clean (100)-oriented TiN surface, bis(ethylcyclopentadienyl)ruthenium adsorbed on a full inhibitor layer of benzaldehyde (bound by benzaldehyde → benzaldehyde*; 2.2 per nm²), less one molecule per cell,, 1.78 nm² cell, gas at 10 Pa / transition-state theory on r²SCAN+rVV10 (remark: not checked against measurements; with estimated vibrations) / log10 θ_eq of the intact molecule at 250 °C, neglecting reactions: -0.4
amorphous HfO2 with 6.7 OH per nm², reaction O-H* + LaCp3 → O-La(C5H5)2* + CpH (LaCp3 = tris(cyclopentadienyl)lanthanum), 1.19 nm² cell, gas at 10 Pa / transition-state theory on r²SCAN+rVV10 (remark: this method missed its lab check on sticking probabilities; one patch of a glass that a learned potential made) / E_a(from adsorbed state, 250 °C) in the Arrhenius rate law: 0.37 eV / log10(ν / s⁻¹) of the reaction out of the adsorbed state at 250 °C: 12.6 / lg(k/s⁻¹) for the reaction starting from the adsorbed state, 250 °C: 9.0 / log10(k_−1/s⁻¹) for the reverse step at 250 °C: 6.9 / log10 of the reactive sticking coefficient at 250 °C: 0.0
clean (0001) surface of cobalt, reaction Ru(chd)(CO)3 → Ru(chd)(CO)2* + CO* (Ru(chd)(CO)3 = tricarbonyl(1,3-cyclohexadiene)ruthenium), 0.84 nm² cell, gas at 10 Pa / transition-state theory on rev-vdW-DF2//r²SCAN+rVV10 (remark: this method missed its lab check on sticking probabilities; a lower path may exist; a structure isn't fully relaxed) / lg(k/s⁻¹) for the reaction starting from the adsorbed state, 250 °C: 11.8
amorphous SiO2 film surface with an areal OH density of 4.1/nm², reaction O-H* + Ru(acac)2(CO)2 → O-Ru(acac)(CO)2* + Hacac (Ru(acac)2(CO)2 = bis(acetylacetonato)dicarbonylruthenium) at a full inhibitor layer of bis(dimethylamino)dimethylsilane (bound by SiMe2(NMe2)2 + H* → SiC4H12N* + C2H7N; 2.1 per nm²), 1.45 nm² cell, gas at 10 Pa / transition-state theory on rev-vdW-DF2//r²SCAN+rVV10 (remark: not checked against measurements; from a constrained structure, not a true saddle; one patch of a glass that a learned potential made; the slab has a lower form; the top may be a constrained point on the way into the layer; with estimated vibrations) / E_a(from adsorbed state, 250 °C) in the Arrhenius rate law: 2.18 eV / lg(k/s⁻¹) for the reaction starting from the adsorbed state, 250 °C: -10.3 / log10(k_−1/s⁻¹) for the reverse step at 250 °C: 6.0 / log10 of the reactive sticking coefficient at 250 °C: -22.9
Si(100)-(2×1), with one H on each dimer atom, carrying the product of Si-H* + Ru(dmpd)2 → Si-Ru(dmpd)* + Hdmpd (with further changes of bonds), H2 adsorbed, 1.18 nm² cell, gas at 10 Pa / transition-state theory on rev-vdW-DF2//r²SCAN+rVV10 (remark: not checked against measurements; includes a rearrangement of the surface; the precursor's own reaction is doubtful) / log10 θ_eq of the intact molecule at 250 °C, neglecting reactions: -10.6
bare Mo(110), MoO2Cl2 adsorbed on a full inhibitor layer of pinacolborane (bound by HBpin → BC6H12O2* + ½ H2; 2.6 per nm²), 1.54 nm² cell / transition-state theory on optB88-vdW//r²SCAN+rVV10 (remark: not checked against measurements; its electronic state is in doubt; the adsorbed precursor is ionized, so this holds only at about one per cell; with estimated vibrations) / Arrhenius activation energy E_a,des for desorption of the intact molecule, T = 400 °C: 0.98 eV / log10 of the rate constant for non-dissociative desorption in s⁻¹ at 250 °C: 7.0 / log10 of the rate constant for non-dissociative desorption in s⁻¹ at 400 °C: 9.1 / log10 of the rate constant for non-dissociative desorption in s⁻¹ at 550 °C: 10.4
clean (0001) surface of ruthenium, TiBr4 adsorbed on a full inhibitor layer of (dimethylamino)trimethylsilane (bound by SiMe3(NMe2) → SiC5H14N* + ½ H2; 1.9 per nm²), less one molecule per cell,, 1.57 nm² cell / transition-state theory on r²SCAN+rVV10 (remark: not checked against measurements; with estimated vibrations) / Arrhenius activation energy E_a,des for desorption of the intact molecule, T = 400 °C: 4.35 eV / log10 A (s⁻¹), molecular desorption, 400 °C: 17.5 / log10 of the rate constant for non-dissociative desorption in s⁻¹ at 250 °C: -24.4 / log10 of the rate constant for non-dissociative desorption in s⁻¹ at 400 °C: -15.0 / log10 of the rate constant for non-dissociative desorption in s⁻¹ at 550 °C: -9.1
amorphous Si3N4 film surface with NH2 and NH site densities of 4.3 and 4.3 nm⁻², respectively, reaction N-H* + Ru(EtCp)2 → N-Ru(EtCp)* + EtCpH (Ru(EtCp)2 = bis(ethylcyclopentadienyl)ruthenium) at a full inhibitor layer of pinacolborane (bound by HBpin + H* → BC6H12O2* + H2; 1.7 per nm²), 1.16 nm² cell, gas at 10 Pa / transition-state theory on HSE06-D3(BJ)//r²SCAN+rVV10 (remark: not checked against measurements; its edge-sharing tetrahedra may be unusually reactive; one patch of a glass that a learned potential made; the slab has a lower form; with estimated vibrations) / E_a(from adsorbed state, 250 °C) in the Arrhenius rate law: 2.69 eV / lg(k/s⁻¹) for the reaction starting from the adsorbed state, 250 °C: -13.0 / log10(k_−1/s⁻¹) for the reverse step at 250 °C: 9.7 / Arrhenius activation energy for product desorption into the gas phase at 250 °C: 0.97 eV / common logarithm of k_des in s⁻¹ for the volatile product at 250 °C: 9.0 / log10 of the reactive sticking coefficient at 250 °C: -25.6